First-principles data

reaction Ta(N(CH3)2)(NH)* → Ta(HN(CH3)2)N* on N-terminated ε-TaN(10-11) by rev-vdW-DF2 (remark: this method puts whole depositions too far uphill) => energy of reaction with all species adsorbed separately 0.40 eV
amorphous phase of In-Ga-Zn-O with 1:2:1 cation stoichiometry, In atom (bonded to 5 O; 3.94 Å from the defect) at an O vacancy (charge 0; the missing O was bonded to 1 In, 2 Ga and 1 Zn; nearest metals Ga at 1.6 Å, In at 1.7 Å, Ga at 2.5 Å, Zn at 2.6 Å and In at 3.8 Å) by LAK on r2SCAN geometries (remark: such values missed their lab check, which had only other elements; a learned potential made the glass) => nuclear quadrupole interaction constant C_Q(¹¹⁵In) 303 MHz